bond scission of adsorbed CH₃CH₂CH₂CH that gives CH₃CH₂CH₂C* and H* on rhodium (211) by harmonic transition-state theory on RPBE//rev-vdW-DF2 -> log10 of the forward rate constant in s⁻¹ (200 °C) 10.5, log10 of the forward rate constant in s⁻¹ (300 °C) 10.8, log10 of the forward rate constant in s⁻¹ (400 °C) 11.1, log10 of the backward rate constant in s⁻¹ (300 °C, per site at unit coverages) 8.6
amorphous InGaZnO4 of low density (5.24 g/cm³), 24 Zn atoms, defect-free, quenched sample 6 by r2SCAN (remark: such values missed their lab check; a learned potential made the glass) -> mean size of the quadrupole coupling C_Q of ⁶⁷Zn (over all) 27.6 MHz, mean size of the quadrupole coupling C_Q of ⁶⁷Zn (over the 3 bonded to 3 O) 49.9 MHz, mean size of the quadrupole coupling C_Q of ⁶⁷Zn (over the 18 bonded to 4 O) 25.3 MHz, mean size of the quadrupole coupling C_Q of ⁶⁷Zn (over the 3 bonded to 5 O) 18.6 MHz
dried amorphous SiO2, with strained, exposed Si and 1.4 free OH per nm², AsH3 adsorbed, 1.45 nm² cell by r²SCAN+rVV10 (remark: one patch of a glass that a learned potential made; the slab has a lower form) -> change in the cell's dipole moment on adsorption (positive if its positive end points outward) 0.69 e Å, zero-point correction to the adsorption energy 0.06 eV, harmonic entropy of adsorption (250 °C, 1 bar) -133 J/(mol K)
Cl at the Cu(111)/Ta-terminated rock-salt TaN(111) coincidence interface, substituting on the most open Cu site, one solute atom per 0.72 nm², matched at 13:9 surface cells, rotated by 13.9°, TaN strained by -2.3% and -2.3% by r2SCAN (remark: not checked against measurements; an idealized interface, with no sites tried inside the TaN; the partner has distorted) -> segregation energy from a substitutional site in bulk Cu (negative if bound) -0.02 eV
gas-phase reaction Ag(hfac)(OH2) → Ag(hfac) + H2O, hfac: hexafluoroacetylacetonato by ωB97M(2)//PBE0-D3(BJ) (remark: not checked against measurements) -> bond dissociation enthalpy at 298 K 59.7 kJ/mol
SF₆ adsorbed at the a-Al₂O₃ surface with an F density of 7.2 per nm², coverage 0.90 per nm², intact by RPBE-D3//r²SCAN+rVV10 (remark: not checked against measurements; one small patch, and a learned potential made the glass; the surface is metastable, as it has a lower form) -> adsorption energy (negative if bound) -0.27 eV
monoclinic HfO₂, Coᵢ, net spin 1 μB at charge +2 and 2 μB at charge +1 by HISS -> mass-weighted displacement ΔQ between the charge states (+2/+1) 2.16 amu^½ Å, largest displacement of an atom between the charge states (+2/+1) 0.15 Å
the aqueous cleavage of the Si-N bond of Si(NH2)(OH)2-NH2 (a cluster model of silicon nitride) by HF2⁻, 3 further explicit waters, etchant at 1 mol/L, an alternative to the lowest path found, associative path by LC-ωPBE-D3(BJ)/SMD//B3LYP-D4 (remark: this method missed its lab check; ωB97M-V's Si-N barriers are far below those from measured etch rates) -> Gibbs energy barrier at 25 °C (largest rise from the reactants or any minimum reached first) 45.7 kJ/mol